Crystal; Space group; System; Functional; Result
FeOF; Pmn2₁, no. 31; -; r2SCAN meta-GGA; magnetic moment 0.00 μB per atom
NaTi₆H₂Cl₁₄; P3̄m1, no. 164; -; r2SCAN+rVV10; "D_calc 2.71 g/cm3; E_compound − E_competing phases 73 meV/atom; crystal binding energy relative to isolated atoms 4.06 eV atom⁻¹; N(E_F) 0.37 per eV per atom"
TlCu(CN)₂; Immm, no. 71; -; r2SCAN meta-GGA; "D_calc 4.31 g/cm3; E_compound − E_competing phases 311 meV/atom; crystal binding energy relative to isolated atoms 4.82 eV atom⁻¹"
ordered CsSr₀.₅Ca₀.₅Br₃; Fm3̄m, no. 225; -; r2SCAN+rVV10; "D_calc 3.75 g/cm3; E_compound − E_competing phases 21 meV/atom; crystal binding energy relative to isolated atoms 3.72 eV atom⁻¹"
thortveitite-type Mn₂P₂O₇; C2/m, no. 12; -; HSE06 hybrid DFT; calculated minimum vertical gap between the valence and conduction bands 5.09 eV
wolframite InTaO4; P2/c; -; r2SCAN meta-GGA; calculated bandgap energy 4.26 eV
K₂UTcO₆; P1̄, no. 2; -; r2SCAN meta-GGA; heat of formation -2.41 eV atom⁻¹
CsNiO₂; I4̄2d, no. 122; -; PBE+U; calculated bandgap energy 1.65 eV
Pd3Si; Pnma; no spin; r2SCAN meta-GGA; volume 14.5 Å³/atom
Cs₄HgCrCl₈; C2/m, no. 12; -; r2SCAN+U; "D_calc 3.76 g/cm3; E_compound − E_competing phases 31 meV/atom"
NbV₂; Fd3̄m, no. 227; -; PBEsol, Reuss's bound at 300 K; Reuss lower bound on the bulk modulus at T = 300 K from GGA-PBEsol 193 GPa
Cs₃Co₂O₅; C2/m, no. 12; -; r2SCAN+U; volume 20.3 Å³/atom
NaBaAs; P6₃/mmc, no. 194; -; HSE06 hybrid DFT; heat of formation -0.94 eV atom⁻¹
Cs₂KAcI₆; P2₁/c, no. 14; -; r2SCAN+rVV10; volume 50.4 Å³/atom
MnTiI4; P-3m1; -; r2SCANh; "E_g (r2SCANh) 1.99 eV; E_g,dir − E_g (r2SCANh) 0.10 eV"
Ni2Te; P-3m1; -; r2SCAN+rVV10; magnetic moment 0.00 μB per atom